Crystal & System & Theory & Remark & Initial-state contribution to the mean oxygen 1s binding-energy shift from the same atoms in the absence of the defect [eV] \\
\hline
InGaZnO₄ in a low-density amorphous state at 5.24 g/cm³ & 10 O atoms (those within 4 Å of the defect) at an O vacancy (charge 0; the missing O was bonded to 2 Ga and 1 Zn; nearest metals Zn at 1.4 Å, Ga at 1.7 Å, Ga at 2.8 Å, Ga at 3.6 Å and In at 3.7 Å) & r2SCAN & not checked against measurements; a learned potential made the glass & 0.08 \\